{"compound": "the reaction cyclo[CH(O)CHCHCHCH]* + O* → cyclo[CCHCH(O)CHCH]* + OH* on W(110)", "method": "harmonic transition-state theory on r2SCAN+rVV10//rev-vdW-DF2", "remark": "the same calculation in rev-vdW-DF2 missed its lab check on barriers", "base-10 logarithm of the per-site forward rate constant in s⁻¹ at 200 °C and unit coverages": -4.1, "base-10 logarithm of the per-site forward rate constant in s⁻¹ at 300 °C and unit coverages": -1.1, "base-10 logarithm of the per-site forward rate constant in s⁻¹ at 400 °C and unit coverages": 1.1, "log10 of the reverse rate constant in s⁻¹ at 300 °C, per site at unit coverages": 8.5}
{"compound": "Rh–CH3C(O)CHC(CH2)O bond cleavage in adsorbed Rh(CH3C(O)CHC(CH2)O) on Rh(211), with both fragments staying adsorbed", "method": "harmonic transition-state theory on rev-vdW-DF2", "remark": "this method missed its lab check on barriers; the barrier may be far too high, as the path may not begin at the reactant's lowest pose", "log10 k_fwd (s⁻¹) at 200 °C": 2.0, "log10 k_fwd (s⁻¹) at 300 °C": 4.0, "log10 k_fwd (s⁻¹) at 400 °C": 5.3, "log10 of the reverse rate constant in s⁻¹ at 300 °C, per site at unit coverages": 7.0}
{"compound": "the reaction CH3OH* → CH3O* + H* on Si-terminated C49-TiSi2(021) (axes a < c < b)", "method": "harmonic transition-state theory on r2SCAN+rVV10//rev-vdW-DF2", "remark": "the same calculation in rev-vdW-DF2 missed its lab check on barriers", "log10 k_fwd (s⁻¹) at 200 °C": 9.9, "log10 k_fwd (s⁻¹) at 300 °C": 10.2, "log10 k_fwd (s⁻¹) at 400 °C": 10.5, "log10 of the reverse rate constant in s⁻¹ at 300 °C, per site at unit coverages": -4.1, "log₁₀ of the surface reaction probability per collision from the gas phase at 300 °C": -1.1}
{"compound": "reaction Ru(EtCp)(dmpd)* → Ru(cyclo[C(CHCH3)CHCHCHCH])(dmpd)* + H* on Ru(0001) precovered with 5.0 H per nm²", "system": "1.59 nm² cell, dmpd: 2,4-dimethylpentadienyl", "method": "harmonic transition-state theory on rev-vdW-DF2", "remark": "this method missed its lab check on clean surfaces' barriers; the search may have missed a lower arrangement of the layer; may be too fast, as any rise to the separated fragments isn't counted", "log10 k_fwd (s⁻¹) at 200 °C": 10.9, "log10 k_fwd (s⁻¹) at 300 °C": 11.3, "log10 k_fwd (s⁻¹) at 400 °C": 11.6}